We ran DFT-PBEsol on beta-GaN (+3% shear strain between [110] and [001]) and found that its lowest optical phonon at the zone centre (negative if imaginary) is 525.0 cm⁻¹, its mean electronic relative permittivity is 5.959 and its long-wavelength refractive index (mean over directions) is 2.441. Measurements on unstrained GaN (zinc blende, F-43m) find an electronic permittivity of 5.35 (single crystal, 300 K). Measurements on unstrained GaN (zincblende, F-43m) find a refractive index of 2.25 (at 1550 nm).
When monoclinic Ge5C (space group P2_1) is calculated with DFT-PBEsol, the lowest optical phonon at the zone centre (negative if imaginary) is 39.78 cm⁻¹.